the reaction Mo(EtCp)* + O* → Mo(cyclo[C(CH2CH2)CHCHCHCH])* + OH* on Mo(110) by rev-vdW-DF2 (remark: this method missed its lab check) => activation barrier from the separately adsorbed reactants 1.90 eV
reaction Ru(Me-amd)2(CO)2* + H* → Ru(Me-amd)(CO)2* + HMe-amd* on Ru(10-15), HMe-amd: N,N'-dimethylacetamidine, Me-amd: N,N'-dimethylacetamidinate by r2SCAN+rVV10//rev-vdW-DF2 (remark: the same calculation in rev-vdW-DF2 missed its lab check; a lower path, on which other bonds change too, may exist; only an estimate, as no saddle converged; further bonds break past the saddle) => activation barrier from the separately adsorbed reactants 1.29 eV